Computed values

HSE06 gives scandium orthoaluminate perovskite a calculated smallest direct gap of 6.795 eV. r²SCAN predicts that TiGeSi2O8 (P3m1, trigonal) (external pressure of 10 GPa) has a calculated smallest direct gap of 5.210 eV. PBE predicts that SnGeSi2O8 (Immm, orthorhombic) (uniaxial [100] strain of +1%) has a calculated smallest direct gap of 2.288 eV. HSE06@PBE predicts that W3MoSe8 (P-6m2) (-2% biaxial strain in the (0001) plane) has a calculated smallest direct gap of 2.180 eV. WC gives rhombohedral GaLaO3 (R-3c, rhombohedral) a calculated smallest direct gap of 3.395 eV. Experimentally, GaLaO3 (orthorhombic perovskite, Pnma) has a band gap of 4.4 eV. HSE06 gives La2ScAlO6 (P4/mmm) a calculated smallest direct gap of 4.360 eV. r²SCAN predicts that Al3PAs2 (I-4m2, tetragonal) has a calculated smallest direct gap of 2.193 eV. HSE06@PBE predicts that Cd2SnGeO6 (R3, rhombohedral) has a calculated smallest direct gap of 2.659 eV.